Task: estimate the RPBE//r2SCAN+rVV10 result for the etch step (*O)SiF3 + HF(g) + H2O(g) → *OH + H2O(g) + SiF4(g) (HF breaking the last Si-O back bond, with H2O as the proton's relay; once the site has reacted with 2 HF) on F-terminated α-cristobalite SiO2(101) (4.9 F nm⁻²) (A_cell = 1.63 nm²) (remark: not checked against measurements).
Answer: total binding energy of the two coadsorbed reactants relative to the free molecules and surface (negative if bound) -0.27 eV, overall reaction energy (isolated reactants to isolated products) -0.53 eV, adsorbed product complex energy with respect to the isolated reactants -0.55 eV and energy cost of releasing both volatile products from the surface into the gas phase 0.02 eV

Q: What does rev-vdW-DF2//r2SCAN+rVV10 give for the etch step (*Si)2(*SiH)SiF + HF(g) + NH3(g) → (*Si)2SiF2 + *SiH2 + NH3(g) (HF breaking the Si-Si dimer bond, with NH3 as the proton's relay) on Si(100)-(2×1) passivated with one H per dimer atom (two per dimer) (1.18 nm² slab cell) (remark: not checked against measurements)?
A: The total binding energy of the two co-adsorbed molecules before reaction (negative if bound) is -0.94 eV, the overall reaction energy, separated reactants to separated products is -1.43 eV, the final-state energy before desorption, relative to the separated reactants is -1.60 eV and the energy change on desorption of the gaseous product is 0.17 eV.

Q: What does RPBE//r2SCAN+rVV10 give for the etch step (*N)3SiF + HF(g) + H2O(g) → (*N)2SiF2 + *NH + H2O(g) (HF breaking the Si-N back bond, with H2O as the proton's relay) on amorphous Si3N4 with 4.3 NH2 and 4.3 NH per nm² (site with one Si atom initially bonded to one F (1.59 Å) and three N (1.73, 1.76, 1.78 Å), 1.16 nm² surface cell) (remark: not checked against measurements; one patch of a glass that a learned potential made; one site of one small amorphous model; the surface is metastable, as it has a lower form)?
A: The total binding energy of the two co-adsorbed molecules before reaction (negative if bound) is -0.84 eV and the ΔE_rxn (separated reactants → separated products, most favourable site found) is -1.57 eV.